Task: estimate the r2SCAN result for an O atom (bonded to 3 Ga; 2.50 Å from the defect) at an O vacancy holding one H (charge -1; as H on metal; the missing O was bonded to 2 In and 1 Ga; nearest metals Ga at 1.6 Å, In at 1.9 Å, In at 2.4 Å, In at 3.1 Å and Ga at 3.1 Å) in amorphous In-Ga oxide (In:Ga = 2:1) (remark: not checked against measurements; a learned potential made the glass; metals trap two of the electrons, and in HSE06 such forms are almost never as stable as charge +1; without the cell's charged background, about 0.2 eV higher per unit of positive charge; with the core hole its sign may differ).
Answer: initial-state contribution to the O 1s binding energy shift from the average over O atoms in the defect-free film 0.36 eV and initial-state ΔBE(O 1s) vs. the same atom without the defect -0.09 eV

Task: estimate the r2SCAN result for an O atom (bonded to 3 Ga; 3.23 Å from the defect) at an O vacancy (charge 0; the missing O was bonded to 3 Ga; nearest metals Ga at 1.6 Å, Ga at 1.6 Å, Ga at 2.9 Å, Zn at 3.7 Å and Ga at 3.7 Å) in amorphous Ga-Zn oxide (Ga:Zn = 5:1) (remark: such values missed their lab check; a learned potential made the glass).
Answer: ¹⁷O QCC (C_Q) 5.69 MHz and asymmetry parameter η of the electric field gradient tensor 0.36

Q: What does r2SCAN give for indium diffusion via vacancies in ZrN (space group Fm-3m, No. 225) (N-site substitutional–vacancy pair, vacancy also on the N site)?
A: The indium Bader net charge in the minimum-energy state is -1.44 e, the In magnetic moment in the lowest-energy configuration is 0 Bohr magnetons, the relaxation volume in the lowest-energy state is 22.2 Å3, the minimum In-Zr distance in the ground state is 2.52 Å and the minimum In-N distance in the ground state is 3.25 Å.

Q: What does r2SCAN+rVV10 give for O/Ir(100) with 0.9 O atoms nm⁻² adsorbed on the originally clean surface (1.18 nm² surface cell)?
A: The number of severed backbonds in the slab cell is 0.

Q: What does HSE06-D3(BJ)//r2SCAN+rVV10 give for the etch step (*O)2Si(OH)2 + HF(g) + NH3(g) → (*O)2SiF(OH) + H2O(g) + NH3(g) (HF replacing OH, with NH3 as the proton's relay) on amorphous SiO2 (4.1 OH/nm²) (initial first coordination shell of one Si: four O neighbors at 1.60, 1.63, 1.64, 1.64 Å, in-plane cell area 1.45 nm²) (remark: not checked against measurements; one patch of a glass that a learned potential made; one site of one small amorphous model; the surface is metastable, as it has a lower form)?
A: The reaction energy at infinite separation of both reactants and products is -0.19 eV, the most favorable ΔE_r among the sites examined, with reactants and products both at infinite separation is -0.27 eV, the reaction energy from the separated reactants to the adsorbed products, before desorption is -1.03 eV and the total desorption energy of both volatile products is 0.83 eV.

Q: What does r2SCAN on HSE06 geometries give for germanium substituting for aluminum complexed with calcium substituting for aluminum in alpha-Al2O3 (space group R-3c, No. 167) (charge -1, spin 1/2, about C3 symmetry, nucleus: Ca with 6 O at 2.07 to 2.29 Å, part of the defect, 2.88 Å from the atom with the most spin) (remark: this charge is never the stable one; the isotropic part lacks core polarization)?
A: The A_iso(⁴³Ca) is 0.81 MHz and the anisotropic ⁴³Ca hyperfine constant b (A∥ = a + 2b) is -0.10 MHz.

Q: What does BEEF-vdW on rev-vdW-DF2 geometries give for an ordered monolayer of the phosphonic acid C6H2F5O3P (R-PO(OH)2 → RPO3H* + ½ H2, R = pentafluorophenyl) on clean Cu(100) (2-molecule cell, 3.94 molecules/nm²) (remark: this kind of calculation missed its lab check; such changes were mostly too negative)?
A: The work function shift relative to the uncoated surface is 0.14 eV.

Task: estimate the r2SCAN with a full core hole result for an O atom (neighbours Ga at 1.88 Å (which has 5 O), Zn at 2.04 Å (4 O), In at 2.18 Å (4 O), In at 2.25 Å (6 O); 2.43 Å from the defect) at an O vacancy (charge +2; the missing O was bonded to 2 In and 1 Zn; nearest metals In at 1.7 Å, In at 2.4 Å, Zn at 2.8 Å, Ga at 3.1 Å and Zn at 3.5 Å) in non-crystalline In–Ga–Zn oxide with [In]:[Ga]:[Zn] = 2:1:2 (remark: such values missed their lab check; a learned potential made the glass).
Answer: O K-edge absorption onset shift relative to the same atom without the defect -0.24 eV and defect-induced shift of the same atom's O K-edge absorption centroid -0.28 eV

Q: What does r2SCAN+rVV10 give for Hf0.5Zr0.5O2 + 6.25 at.% Ag (cation basis), orthorhombic Pbca, antipolar, with 4.69% of O sites empty to balance the dopant charge (fully relaxed Hf15Zr15Ag2O61 supercell, one special quasi-random structure)?
A: The effective coordination of O atoms is 3.3 and the d_mean(O), bond length is 2.130 Å.

Task: estimate the DD-PBE0 on HSE06 geometries result for Li on Al's site next to S on N's site in wurtzite AlN (space group P63mc) (charge +1, spin 1, about Cs symmetry, nucleus: Al with 4 N at 1.88 to 1.90 Å, 4.62 Å from the atom with the most spin, mean of 2 alike) (remark: the isotropic part lacks core polarization).
Answer: isotropic ²⁷Al HFCC 1.46 MHz and ²⁷Al dipolar hyperfine coupling b (A_∥ = a_iso + 2b) 0.48 MHz

Q: What does HSE06 give for tin substituting for zinc in MgZnSe2 (space group P-4m2, No. 115) (alloy with an ordered atomic arrangement)?
A: The closest tin–selenium distance, charge state +1 is 2.67 Å, the tin displacement from the lattice site in the +1 charge state is 0.01 Å, the closest tin–selenium distance, charge state 0 is 2.81 Å and the tin displacement from the lattice site in the 0 charge state is 0.03 Å.

Q: What does RPBE//rev-vdW-DF2 give for Ru(Me-amd)(CO) adsorbed on Ru(10-15) precovered with 11.8 O per nm² (1.35 nm² cell, Me-amd: N,N'-dimethylacetamidinate) (remark: the same calculation in rev-vdW-DF2 missed its lab check on clean surfaces; the search may have missed a lower arrangement of the layer; it binds differently on the clean surface)?
A: The adsorption energy difference from the bare surface (positive if weaker) is 2.15 eV.

Task: estimate the r2SCAN result for V_As near the interface of coherently strained In0.5Al0.5As on In0.5Ga0.5As(001) (at a depth of 3.7 Å in the In0.5Ga0.5As from interface 1, with 2 Ga + 2 In as nearest neighbors) (remark: one site in one model; shallow levels aren't counted).
Answer: thermodynamically stable charge state for all Fermi levels in the In0.5Ga0.5As gap 1 e

Q: What does DD-PBE0 + transition-state theory with r2SCAN prefactors give for interstitial H in a non-crystalline In-Sn-Zn mixed oxide (In:Sn:Zn = 3:1:2 by moles of metal) (remark: a learned potential made the glass; the activation energy is too high, to judge by measurements on In-Ga-Zn oxides)?
A: The sample-to-sample standard deviation of the diffusion activation energy, charge +1, 100–400 °C is 0.07 eV.

Q: What does r2SCAN give for diffusion of F interstitials along the Σ5 (210) symmetric tilt boundary with [001] tilt axis in CsCl-type NiAl (remark: not checked against measurements)?
A: The defect segregation energy with respect to bulk NiAl (negative = bound) is -2.04 eV.

Task: estimate the ωB97X-D3(BJ) result for the transition state of the gas-phase abstraction Ir(Me-amd)(CO)2 + O → Ir(CH3NC(CH3)NCH2)(CO)2 + OH (triplet path; Me-amd: N,N'-dimethylacetamidinate).
Answer: imag. freq. (abs. value) 1910 cm-1, length of the additional Ir-O bond between the two reactants 2.12 Å, Mayer bond order of the additional Ir–O bond between the two reactants 0.71, q_Hirshfeld (first reactant fragment) 0.34 e and spin density summed over the first reactant's atoms 1.21